crystal & system & functional & remark & result \\
\hline
gas-phase dissociative electron attachment e⁻ + BMe2F → BMeF⁻ + CH3 & - & CCSD(T)//ωB97X-D3(BJ) & not checked against measurements & thermochemical threshold energy at 0 K 4.08 eV \\
a-InGaZnO (In:Ga:Zn = 2:1:3) & O atom (bonded to 1 In, 1 Ga and 2 Zn; 2.82 Å from the defect) at interstitial H (charge +1; as a hydroxyl; nearest metals Zn at 2.5 Å, Zn at 2.5 Å, In at 2.7 Å, Zn at 2.7 Å and In at 3.0 Å) & r²SCAN & not checked against measurements; a learned potential made the glass; without the cell's charged background, about 0.2 eV higher per unit of positive charge; with the core hole its sign may differ & initial-state O 1s binding-energy shift (relative to its element's mean in the defect-free film) 0.52 eV; initial-state O 1s binding-energy shift (relative to the same atom without the defect) 0.04 eV \\
gadolinium-doped wurtzite AlN (16.7% of cation sites) & (0001) film, ε$_{xx}$ = ε$_{yy}$ = 0%, single SQS cell (Al$_{40}$Gd$_8$N$_{48}$) & HSE06 on r2SCAN+rVV10 geometries & this method missed its lab check; 4f levels left out & calculated band gap (counting any defect levels) 4.45 eV \\
a-In-Ga-O (In:Ga = 1:2) containing an H_i defect & 180-atom cell, configuration 6 & HSE06 + transition-state theory with r2SCAN prefactors & a learned potential made the glass; the activation energy is too high, to judge by measurements & log10 of the defect's diffusivity in cm²/s (at 100 °C, Fermi level at the conduction band minimum, with trapping at charge -1) -17.3; log10 of the defect's diffusivity in cm²/s (at 200 °C, Fermi level at the conduction band minimum, with trapping at charge -1) -14.0; log10 of the defect's diffusivity in cm²/s (at 300 °C, Fermi level at the conduction band minimum, with trapping at charge -1) -11.8; log10 of the defect's diffusivity in cm²/s (at 400 °C, Fermi level at the conduction band minimum, with trapping at charge -1) -10.3 \\
gaseous Mo(PhEt)(CO)2⁺ & cation of: dicarbonyl(ethylbenzene)molybdenum & ωB97M-V//ωB97X-D3(BJ) & - & ground-state spin multiplicity 2 \\
InGaZnO$_4$ (amorphous, low density, 5.24 g/cm³) & Zn atom (bonded to 4 O; 3.81 Å from the defect) at an O vacancy (charge 0; the missing O was bonded to 1 In, 1 Ga and 1 Zn; nearest metals In at 1.4 Å, Ga at 1.4 Å, Zn at 2.6 Å, Zn at 3.4 Å and Zn at 3.5 Å) & r²SCAN & not checked against measurements; a learned potential made the glass; with the core hole its sign may differ & initial-state Zn 1s binding-energy shift (relative to its element's mean in the defect-free film) 0.40 eV; initial-state Zn 1s binding-energy shift (relative to the same atom without the defect) 0.18 eV \\
aqueous cleavage of the Si-O bond of Si(OH)3-OCH3 (a cluster model of deposited SiO2) by acid hydrolysis with H3O⁺ & with 3 extra explicit water molecules and 1 M etchant, via an associative route & DLPNO-CCSD(T)/CBS//B3LYP-D4 plus ωB97M-V/SMD solvation & this method missed its lab check; probably too high, as the hydronium must stay beside the bond & Gibbs energy of the reactant complex relative to the separated reactants (25 °C) 28.1 kJ/mol; Gibbs energy of the first transition state relative to the separated reactants (Si-O forms and H transfer, 25 °C) 71.4 kJ/mol; Gibbs energy of the intermediate relative to the separated reactants (adduct, 25 °C) 55.6 kJ/mol; Gibbs energy of the second transition state relative to the separated reactants (Si-O breaks and H transfer, 25 °C) 68.9 kJ/mol; Gibbs energy of the product complex relative to the separated reactants (25 °C) 29.5 kJ/mol \\
the gas-phase dissociative electron attachment e⁻ + POI → PI + O⁻ & - & ωB97M-V//ωB97X-D3(BJ) & not checked against measurements & thermochemical threshold energy at 0 K 4.89 eV \\